Simulation summary

Formula, Space group, System, Functional, Remark, Result, measured
Ni3Ag5, Cmmm, magnetic ordering: ferromagnetic, DFT (r2SCAN), doubtful, electron spin polarization in an energy window around EF -49.22 %, -
PtPd2Ni6, C2/m, -, BEEF-vdW, -, net magnetic moment μ 0.56 μ_B/atom, -
C10HgMn2O10, P-1, at 3 GPa, sX-LDA, -, calculated minimum direct band gap 3.384 eV, -
rock-salt YSe, Fm-3m, -, DFT (r2SCAN), -, elastic constant C44 17.30 GPa; polycrystalline Poisson's ratio ν (Hill average) 0.311; vL (polycrystal) 4.790 km s⁻¹; transverse acoustic velocity vT in polycrystalline form 2.506 km s⁻¹; ΘD (elastic) 289.9 K, -
Ni4CoAl5, P4/mmm, lattice parameters set to Ni4AgAl5 values, DFT (r2SCAN), -, average distance from each atom to its closest neighbor 2.535 Å; mean Co-site bond distance (CN = 12) 2.636 Å, -
Sc4GeSe3, P2/c, -, DFT (PBEsol), -, formation enthalpy -1.53 eV atom⁻¹, -
LaCoGe, P4/nmm, -, PBEsol+DMFT, -, highest long-lived on-site d-electron moment in the paramagnetic (PM) phase 0.410 μ_B; highest instantaneous on-site magnetic moment of the d electrons 1.470 μ_B; quasiparticle mass enhancement 1/Z 1.734, -
N-Nb2O5, -, (001) in-plane biaxial strain of -3.6%, optB88-vdW, -, calculated minimum direct band gap 2.389 eV, "unstrained Nb2O5 (orthorhombic, Pbam): band gap 3.5 eV"
Pb3Zn2Te5, R-3m, lattice parameters set to Pb3Cd2Te5 values, DFT (r2SCAN), -, average distance from each atom to its closest neighbor 3.122 Å; mean Zn-site bond distance (CN = 6) 3.016 Å, -
Nb6CuP2, P-62m, -, PBEsol+DMFT, -, highest long-lived on-site d-electron moment in the paramagnetic (PM) phase 0.138 μ_B; highest instantaneous on-site magnetic moment of the d electrons 1.740 μ_B; quasiparticle mass enhancement 1/Z 1.113, -
Rh4Fe, R-3m, -, DFT (PBEsol), -, B0 264 GPa, -
Sr5N2Se2, C2/m, at 4 GPa, hybrid DFT (HSE06), -, largest N–ligand distance in the first coordination shell 2.754 Å; dilatation ΔV/V -7.298 %, -
Li8TiSnO8, Amm2, -, hybrid DFT (HSE06), -, average volume per atom 10.2 Å³/atom, -
La2CoNiCu2Si4, P4mm, (110) in-plane biaxial strain of -1.5%, DFT (r2SCAN), -, strain component in the direction normal to (110) 1.565 %, -
Pd8CuAg, P4/m, -, MACE-MPA-0 (machine-learned potential), -, formation enthalpy -0.02 eV atom⁻¹, -
Ba2Al2O5, P4/mmm, at 20 GPa, DFT (r2SCAN), doubtful, hole conductivity effective mass (directional harmonic mean) 0.983 m₀, -